We ran r2SCAN+rVV10 on the reaction C2H6ClSi* + H2 → C2H7ClSi + H* at a full inhibitor layer of dichlorodimethylsilane (bound by SiMe2Cl2 + H* → SiC2H6Cl* + HCl; 2.8 per nm²) on amorphous SiO$_2$ with 4.1 OH/nm² (1.45 nm² cell) (remark: this method missed its lab check on layers' densities and losses; one patch of a glass that a learned potential made; the slab has a lower form) and found that its energy barrier with respect to the adsorbed state is 2.52 eV, its apparent barrier (transition state vs. separated reactants) is 2.45 eV, its ΔE, separated reactants → adsorbed products is 0.96 eV, its reaction energy from the separated reactants to the separated products is 1.37 eV and its E$_{des}$ of the gaseous product is 0.42 eV.